Within DFT-PBE, Cd2As2O7 [#12] (lattice parameters set to Mg2As2O7 values) is found to have a theoretical smallest direct gap of 2.419 eV.
KNbSe2 [#194] (ε_biax = -1% in the (0001) plane) was studied in PW91, where its theoretical smallest direct gap equals 1.193 eV.
Within DFT-PBEsol, Ca4HfN4 [#2] (ε_biax = +1% in the (100) plane) is found to have a theoretical smallest direct gap of 1.327 eV.
wurtzite AlSb [P63mc] was studied in DFT-PBEsol, where its theoretical smallest direct gap equals 0.898 eV. Experiment gives AlSb (phase not stated) a smallest direct gap of 2.3 eV (0 K, at zone centre).
In2CH2 [#119] was studied in DFT (LDA), where its theoretical smallest direct gap equals 1.000 eV.
NaCl (lattice parameters set to AgCl values) was studied in GW (G0W0@PBE), where its theoretical smallest direct gap equals 8.552 eV. Experiment gives unstrained NaCl (NaCl structure, Fm-3m) a band gap of 8.5 eV (approximate value).
Within HSE06@PBE, ZrSi2O6 [#5] (under uniaxial strain of -2% in the [100] direction) is found to have a theoretical smallest direct gap of 7.088 eV.
Within GLLB-SC, a 2D sheet of SnGeSb4Te8 (+2% uniaxial strain along the shortest lattice vector, other dimensions fixed) is found to have a theoretical smallest direct gap of 1.169 eV.
Within HSE06@PBE, thortveitite-type Y2Si2O7 (ε_biax = -2% in the (100) plane) is found to have a theoretical smallest direct gap of 6.614 eV.
Within r2SCAN0, MgZn2S3 [#156] is found to have a theoretical smallest direct gap of 4.463 eV.
Within B3LYP, WS3 [#130] is found to have a theoretical smallest direct gap of 1.993 eV.
Within PBE+D3, Al5PAs3Sb [#160] is found to have a theoretical smallest direct gap of 0.721 eV.